Simulation summary

monoclinic Y₃ThP₈ (Pm, monoclinic) by DFT-PBEsol (remark: doubtful: the cell and its end members may not have kept one structure) -> energy relative to the composition-weighted average of ThP₂ and YP₂ in their Pnma forms 28.96 meV per atom